First-principles data

formula; system; functional; remark; W 4f7/2 binding energy (referenced to the Fermi level, calibrated to one measured line) [eV]; W 4f7/2 BE shift from the substrate signal [eV]
W(110), with half a layer of O in threefold hollows (2×1); "surface W atom (bonded to O and 10 W, and to N of the adsorbate; 1.0 Å below the adsorbate-free surface's top heavy atom; one of 2 alike) beside the adsorbed product of the step Hf(NMe2)4 → Hf(NMe2)3* + NMe2*, coverage 0.88 per nm²"; PBEsol ΔSCF on r2SCAN+rVV10 geometries; "its lab check passed, but had no case like this; the product may have lower forms"; 31.52; 0.13